Calculated properties

InGaZnO4 (amorphous, low density, 5.24 g/cm³), Ga atom (bonded to 4 O at 1.82 to 1.87 Å) (the 3rd highest in coupling of 3 such), quenched, defect-free, sample ID 4; HSE06 on r²SCAN geometries (remark: such values missed their lab check; a learned potential made the glass); quadrupole coupling C_Q of ⁷¹Ga 13.4 MHz
otherwise hydrogen-covered germanium (001)-(2×1) surface, reaction SiH4(g) → SiH3* + H* (dissociative adsorption) at the two atoms of one dimer (bare Ge and bare Ge), 2.56 nm² surface cell; HSE06-D3(BJ)//r²SCAN+rVV10 with a ωB97M-V cluster correction (remark: not checked against measurements); adsorption energy before reaction (negative if bound) -0.43 eV; reaction energy (from the separated reactants to the product) -1.77 eV
polar o-phase of HfO2 (Pca2₁), biaxial strain -1% in the (111) film plane, domain-wall-free switching along the path that swaps polar and spacer layers; PBEsol (remark: the same calculation in r2SCAN+rVV10 missed its lab check; another path to the same state is lower; real films switch at far lower fields); intrinsic coercive field from the path's steepest slope (forward) 15.7 MV/cm; intrinsic coercive field from the path's steepest slope (backward) 15.7 MV/cm
α-GeTe, point defect Ru_i; HSE06 (remark: a lower state may be missing; a charge may not be stable; this method missed its lab check on levels); emission width at 300 K (hole capture at charge -1) 0.21 eV
the gas-phase dissociative ionization e⁻ + TiMeF2 → TiF2⁺ + CH3 + 2 e⁻; B2GP-PLYP-D3(BJ)//ωB97X-D3(BJ) (remark: not checked against measurements); thermochemical threshold energy at 0 K 10.60 eV
neutral loss of AsH3 on electron ionization of gaseous AlCl(AsH3) (products: AlCl⁺ + AsH3 + 2 e⁻); r²SCAN-D4//ωB97X-D3(BJ) (remark: not checked against measurements); thermochemical threshold energy at 0 K 9.07 eV
elementary step WI3* + * → WI2* + I* on tetragonal WSi2(112) with Si termination; harmonic transition-state theory on RPBE//rev-vdW-DF2; log10 of the forward rate constant in s⁻¹ (200 °C) 12.3; log10 of the forward rate constant in s⁻¹ (300 °C) 12.3; log10 of the forward rate constant in s⁻¹ (400 °C) 12.3; log10 of the backward rate constant in s⁻¹ (300 °C, per site at unit coverages) 9.0
amorphous phase of In-Ga-Zn-O with 3:1:2 cation stoichiometry, In atom (bonded to 6 O; 3.95 Å from the defect) at an O vacancy holding one H (charge +1; as H on metal; the missing O was bonded to 2 In, 1 Ga and 1 Zn; nearest metals In at 2.0 Å, In at 2.2 Å, Ga at 2.3 Å, Zn at 2.9 Å and Ga at 3.3 Å); r2SCAN (remark: such values missed their lab check, which had only other elements; a learned potential made the glass); quadrupole coupling C_Q of ¹¹⁵In 233 MHz; field-gradient asymmetry η 0.37
third transition state in the aqueous cleavage of the Ge-Si bond of Ge(SiH3)(OH)2-SiH3 (a cluster model of SiGe) by F⁻, 2 further explicit waters, etchant at 1 mol/L, associative path; at this point: H transfer; B3LYP-D4/C-PCM; Ge-Si distance (bond to the leaving group) 4.077 Å; magnitude of the imaginary frequency 1132 cm-1
adsorbed CHCHCCCHC on Ir(211); r²SCAN+rVV10//rev-vdW-DF2 (remark: the same calculation in rev-vdW-DF2 missed its lab check); formation energy (against CH4(g) and H2(g)) 6.31 eV
CH3* on Al/Rh-terminated RhAl(110); r²SCAN+rVV10//rev-vdW-DF2 (remark: the same calculation in rev-vdW-DF2 missed its lab check on binding energies); harmonic free energy of adsorption at 10 Pa (200 °C) -0.68 eV; harmonic free energy of adsorption at 10 Pa (300 °C) -0.44 eV; harmonic free energy of adsorption at 10 Pa (400 °C) -0.20 eV
interstitial F in amorphous In-Zn-O with an In/Zn atomic ratio of 1/1, fluoride site at q = -1, bond lengths F–In 2.10 and 2.45 Å, F–Zn 2.44 Å, E_F at the CBM, referenced to ½F2; r2SCAN (remark: a learned potential made the glass; not checked against measurements; one site in one model); formation energy (charge -1) -3.16 eV
AlN(10-10) with NH2 and H coadsorbed on all surface Al and N sites, respectively (one per site), reaction N-AlMe(OiPr)* + N → N-Al(OiPr)(CH2)* + NH (hydrogen abstraction by a radical; following N-H* + AlMe2(OiPr) → N-AlMe(OiPr)* + CH4; the grafted Al is bonded to one N and one NH2 of the surface), 0.93 nm² supercell; r²SCAN+rVV10 (remark: not checked against measurements); activation barrier (from the adsorbed state) 0.76 eV; transition-state energy (relative to the separated reactants) 0.57 eV; reverse barrier (from the adsorbed products) 0.10 eV; overall barrier (largest rise from any state to a later one, desorption included) 0.87 eV
AlMe2Cl adsorbed on Si(100)-(2×1), with one NH2 and one H on each dimer, and every NH2 on the same side of the row, molecular adsorption, coverage 0.85 nm⁻²; RPBE-D3//r²SCAN+rVV10 (remark: not checked against measurements); adsorption energy (against half a free [AlMe2Cl]2 molecule) -0.88 eV
amorphous phase of In-Ga-Zn-O with 4:1:1 cation stoichiometry, In atom (neighbours O at 2.04, 2.05, 2.09, 2.13 and 2.21 Å; nearest metal Ga at 2.99 Å; 3.76 Å from the defect) at an O vacancy (charge +2; the missing O was bonded to 4 In; nearest metals In at 2.2 Å, In at 2.2 Å, In at 2.7 Å, In at 3.4 Å and In at 3.7 Å); LAK ΔSCF on r²SCAN geometries (remark: not checked against measurements; a learned potential made the glass; includes a lasting rearrangement of the glass; without the cell's charged background, about 0.2 eV higher per unit of positive charge); core-level In 3d binding-energy shift (relative to its element's mean in the defect-free film) -0.68 eV
gaseous tris(cyclopentadienyl)scandium (ScCp3), Sc atom (bonded to 15 C), in the isolated-molecule limit; r²SCAN ΔSCF on r²SCAN+rVV10 geometries (remark: its lab check passed, but lacked some of these elements; its calibration, in a metal, may not carry over; less sure for a transition metal in a compound); core-level Sc 2p3/2 binding energy (from the vacuum level, calibrated to one measured line) 405.74 eV
cubic InP [F-43m, cubic], point defect Re_In, uncharged defects, concentration 1×10^20 cm^-3; r²SCAN + T-matrix and Boltzmann transport (remark: this method missed its lab check); lattice thermal conductivity at 200 K 48.8 W/(m K); lattice thermal conductivity at 400 K 26.4 W/(m K); lattice thermal conductivity at 600 K 17.4 W/(m K)
AlCl3 adsorption complex on clean Cu(100), molecular adsorption, coverage 0.99 nm⁻²; rev-vdW-DF2 (remark: the same calculation in r2SCAN+rVV10 missed its lab check; counts from the monomer, though the vapour can be largely dimers); adsorption energy (negative if bound) -1.52 eV
gas-phase oxidative addition Ir(C2H4)Cp + H2 → IrH2(C2H4)Cp; ωB97X-D3(BJ); H-H distance (broken bond, in the product) 1.84 Å; H-H Mayer bond order (broken bond, in the product) 0.05; Ir-H distance (new bond in the product) 1.57 Å; Ir-H Mayer bond order (new bond in the product) 0.87; Hirshfeld charge on the Ir in the product 0.11 e
gas-phase dissociative ionization e⁻ + AlMe(OSiMe3) → Al(OSiMe3) + CH3⁺ + 2 e⁻; B2GP-PLYP-D3(BJ)//ωB97X-D3(BJ) (remark: not checked against measurements); thermochemical threshold energy at 0 K 11.12 eV
rutile-structured TiO2 with Mg-for-Ti and F-for-O substitutions (1 and 2, respectively, per 16-f.u. supercell), lowest arrangement found, stress-free, space group C2/m, the ideal rutile cell's axes a ≤ b, single domain at 0 K and fixed strain; LDA (remark: the same calculation in r2SCAN+rVV10 missed its lab check; functionals disagree over twofold along one direction; functionals disagree on whether it's polar; the soft mode is very sensitive to the pseudopotentials; undoped rutile TiO2 comes out much too soft); mean static permittivity 190; static permittivity along a 139; static permittivity along b 139; static permittivity along c 292
the reaction Al(CH3)Br2* → Al(CH3)Br* + Br* on Mo(111); optB88-vdW//rev-vdW-DF2 (remark: this method puts whole depositions too far uphill); reaction energy (each species adsorbed separately) -0.32 eV
SiO2 on biaxially strained Si0.75Ge0.25(001) (in-plane lattice constant of Si), Si dangling bond (backed by two Si and one Ge, a model of the Pb1 centre) near the interface, 1.0 Å into the Si0.75Ge0.25 from interface 1, total charge +1, reaction: Si-H + H in a bond of the channel → bare Si + H2; r2SCAN (remark: one path at one site in one model; an end point may not be fully relaxed; the reactants have a lower arrangement; only H's modes are counted; the same calculation in HSE06 missed its lab check); zero-point correction to the forward barrier (with hydrogen) -0.070 eV; zero-point correction to the forward barrier (with deuterium) -0.050 eV; zero-point correction to the reverse barrier (with hydrogen) -0.033 eV; zero-point correction to the reverse barrier (with deuterium) -0.023 eV; zero-point correction to the reaction energy (with hydrogen) -0.037 eV; zero-point correction to the reaction energy (with deuterium) -0.026 eV
hydroxylated rutile SnO2(110), with 4.7 terminal OH and 4.7 bridging OH per nm², after adsorbing 6.2 HCl per nm², 1.29 nm² surface cell; r²SCAN+rVV10 (remark: sensitive to the slab's thickness); number of broken back bonds in the cell 0.0
the aqueous conversion of [CeCl2(H2O)7]⁺ (capped square antiprismatic, doublet) to [CeCl2(H2O)5]⁺ (capped trigonal prismatic, doublet), balanced by liquid water; r²SCAN-D4/SMD//B3LYP-D4 with no outer waters (remark: not checked against measurements; Ce's f orbital was held fixed, which can move it by several kJ/mol); standard Gibbs energy change at 25 °C 3.2 kJ/mol
aqueous conversion of [MnF(OH)(H2O)4]⁺ (octahedral, quintet) to [MnF(OH)(H2O)3]⁺ (square pyramidal, quintet), equation balanced using liquid H2O; PBE0-D3(BJ)/SMD//B3LYP-D4 with no outer waters (remark: not checked against measurements); standard Gibbs energy change at 25 °C 18.9 kJ/mol
GaN (wurtzite, compensated vacancies, cation sites 2.08% vacant, N sites 2.08% vacant), Ga47N47 cell at zero stress, uniform ferroelectric switching through the h-BN-like structure; r²SCAN+rVV10 (remark: this method missed its lab check; real films switch at far lower fields); intrinsic coercive field from the path's steepest slope (forward) 39.8 MV/cm; intrinsic coercive field from the path's steepest slope (backward) 39.7 MV/cm
gas-phase dissociative electron attachment e⁻ + (SiMe2OMe)2O → CH3OSi(CH3)OSi(CH3)2OCH3⁻ + CH3, parent molecule: 1,3-dimethoxytetramethyldisiloxane; r²SCAN-D4//ωB97X-D3(BJ) (remark: not checked against measurements); thermochemical threshold energy at 0 K 2.65 eV
bare MgO(100), O atom (bonded to O and 2 Mg of the surface) of adsorbed atomic O, coverage 0.71 per nm²; HSE06 ΔSCF on r²SCAN+rVV10 geometries (remark: less sure, as electrons probably drifted into a level that the hole pulls down); core-level O 1s binding energy (from the vacuum level of the adsorbate-free surface, calibrated to one measured line) 535.70 eV; core-level O 1s binding-energy shift (relative to the substrate's own line) 2.00 eV
rutile phase of TiO2, (110) film strained 25% of the way to the lattice of RuO2, space group Cmmm, the ideal rutile cell's axes a ≤ b; LDA (remark: not checked against measurements; functionals disagree on whether it's polar; undoped rutile TiO2 comes out much too soft); ionic polarization from formal charges 0.0 μC/cm²
Ca-doped wurtzite ZnO with Ca on 8.33% of cation sites, (0001) film, -2% epitaxial strain, one Zn44Ca4O48 SQS supercell; r²SCAN+rVV10; mean Born effective charge of Zn (perpendicular to c) 2.04 e; mean Born effective charge of Zn (along c) 2.14 e; mean Born effective charge of Ca (perpendicular to c) 2.31 e; mean Born effective charge of Ca (along c) 2.33 e; mean Born effective charge of O (perpendicular to c) -2.06 e; mean Born effective charge of O (along c) -2.15 e
SiO2/Si3N4 interface, Si atom (bonded to 4 N at 1.67 to 1.82 Å; 3.1 Å from the defect's centre; 6.9 Å into the amorphous Si3N4 from the interface) at an N vacancy (charge +1; 4.6 Å into the amorphous Si3N4 from the interface) in a stack; HSE06 (remark: one small model of the interface); intrinsic-atomic-orbital (IAO) charge of Si (ground state) 1.50 e